We ran DFT-r2SCAN on orthorhombic Ni5V in Cmmm, no. 65 and found that its incompressibility K is 229 GPa.
We ran DFT-r2SCAN on orthorhombic Ga4SrS7 in Pmn2_1, no. 31 and found that its incompressibility K is 22.3 GPa.
We ran DFT-r2SCAN on monoclinic ZrSr2F8 in C2/m, no. 12 and found that its incompressibility K is 53.1 GPa.
We ran r2SCAN+rVV10 on trigonal VNb2Se2S4 in P3m1, no. 156 and found that its incompressibility K is 33.2 GPa.
When Hf3Cu2Au in P4mm is calculated with DFT-r2SCAN, the incompressibility K is 139 GPa.
When trigonal Al2NbTi3 in P-3m1, no. 164 is calculated with DFT-r2SCAN, the incompressibility K is 130 GPa.
When Zr3Ni8Au in P3m1 is calculated with DFT-r2SCAN, the incompressibility K is 187 GPa.
When tetragonal AlFeSr2O6 in P4/mmm, no. 123 is calculated with r2SCAN+U, the incompressibility K is 159 GPa.
When tetragonal Zn3Ba2As2O2 in I4/mmm, no. 139 is calculated with DFT-r2SCAN, the incompressibility K is 66.6 GPa.
We ran DFT-r2SCAN on triclinic La2As4O9 in P-1, no. 2 and found that its incompressibility K is 23.9 GPa.
We ran r2SCAN+U on monoclinic WZn2O4 in C2/c, no. 15 and found that its incompressibility K is 82.3 GPa.
We ran DFT-r2SCAN on cubic GaRhCrTi in F-43m, no. 216 and found that its incompressibility K is 138 GPa.
We ran DFT-r2SCAN on VPd2Pt8 in C2/m and found that its incompressibility K is 241 GPa.
We ran DFT-r2SCAN on tetragonal InCuHfMg in P4mm, no. 99 and found that its incompressibility K is 73.4 GPa.
We ran r2SCAN+rVV10 on rhombohedral Sn3Bi2Te2S4 in R-3m, no. 166 and found that its incompressibility K is 37.7 GPa.
We ran DFT-r2SCAN on monoclinic V2Nb2SrO11 in Cm, no. 8 and found that its incompressibility K is 74.2 GPa.
We ran r2SCAN+rVV10 on tetragonal GaZnSr4 in P4/mmm, no. 123 and found that its incompressibility K is 21.0 GPa.
We ran DFT-r2SCAN on Zr6CN2 in P-31m and found that its incompressibility K is 150 GPa.
We ran DFT-r2SCAN on hexagonal Sc4ZnN3 in P6_3/mmc, no. 194 and found that its incompressibility K is 135 GPa.
When tetragonal SnNiZr10Sb4 in I422, no. 97 is calculated with DFT-r2SCAN, the incompressibility K is 117 GPa.
When trigonal LaSiBO5 in P3_1, no. 144 is calculated with DFT-r2SCAN, the incompressibility K is 143 GPa.
We ran DFT-r2SCAN on rhombohedral Ta4Ag2O11 in R-3c, no. 167 and found that its incompressibility K is 187 GPa.
When rhombohedral InYTe2 in R3m, no. 160 is calculated with r2SCAN+rVV10, the incompressibility K is 32.9 GPa.
When CoRh2Ge4 in C2/m is calculated with DFT-r2SCAN, the incompressibility K is 124 GPa.